Computed values

crystal & case & theory & pre-kick average length of its Ge-Ge surface bonds [angstrom] & intragroup Ge-H bond length before the kick [angstrom] & total Bader charge of the group before recoil [e] \\
\hline
Ge(100)-(2×1) where each dimer bears one OH on one atom and one H on the other, the OH all on the same side of the row & recoil ejection of GeH from the surface, COM kick to GeH along the outward normal, 3 Ge-Ge bonds to slab, group's Ge at depth 2.12 Å from topmost atom, A$_{cell}$ = 1.28 nm², T = 0 K & r2SCAN & 2.46 & 1.54 & 0.02 \\